DFT results

Zr2V2MoIr [Cmcm, #63]
functional: r2SCAN
volume: 16.9 Å³/atom

CoNi5 [P2/m, #10]
functional: EAM (force field)
volume: 11.2 Å³/atom

Ba3Ca [P-6m2, #187]
functional: CHGNet 0.3.0 (machine-learned potential)
volume: 58.4 Å³/atom

La3CSb [P63/mmc, #194]
functional: r2SCAN
volume: 27.3 Å³/atom

Cs2ZnSnTe4 [I-42m]
functional: PBEsol
volume: 36.7 Å³/atom

ZrIr6Al5 [Cmmm]
functional: PBEsol
volume: 14.2 Å³/atom

La2PtAl6Si4 [R-3m]
functional: PET-OMat-S (machine-learned potential)
volume: 20.8 Å³/atom

MnRh2Ga [Fm-3m]
functional: PET-OMat-S (machine-learned potential)
volume: 13.8 Å³/atom

CsRbNaAs [P63mc, #186]
functional: HSE06
volume: 39.3 Å³/atom

Ba4SrAu2O8 [I4/mmm]
functional: SevenNet-l3i5+D3(BJ) (machine-learned potential)
volume: 17.2 Å³/atom

chromium tetraphosphide [C2/c, #15]
functional: MS0
volume: 14.9 Å³/atom

Mg2CdSc3Ta3 [Fmm2, #42]
functional: PET-OMat-S (machine-learned potential)
volume: 20.7 Å³/atom

AgAlSTe [I212121, #24]
functional: PBEsol
remark: doubtful: two programs disagree under PBEsol
volume: 24.9 Å³/atom

Ta4Pt4Al3In [P-43m]
functional: PBEsol
volume: 18.5 Å³/atom

Sc4CoRu3C8 [I-42m, #121]
functional: PBEsol
volume: 11.0 Å³/atom

Ag2CdGeTe4 [I-4, #82]
functional: PBEsol
volume: 31.2 Å³/atom

Ti2RuNiBi2 [I-42d, #122]
functional: MACE-MPA-0 (machine-learned potential)
volume: 19.7 Å³/atom

Ca4Ga2N [I41/amd, #141]
functional: r2SCAN
volume: 22.9 Å³/atom

InGaTe3 [P21/c, #14]
functional: r2SCAN
volume: 34.8 Å³/atom

NbW3 [Immm, #71]
functional: r2SCAN
volume: 16.3 Å³/atom

CeRuSi3 [I4mm, #107]
functional: PBEsol
volume: 17.0 Å³/atom

CaBi2O4 [R-3m, #166]
functional: LDA
volume: 17.7 Å³/atom

Ca2ScAl2Se6 [C2]
functional: PET-MAD-S 1.6 (machine-learned potential)
volume: 23.7 Å³/atom

Sc3RuPt2 [P-3m1, #164]
functional: PET-OMAD-S (machine-learned potential)
volume: 16.7 Å³/atom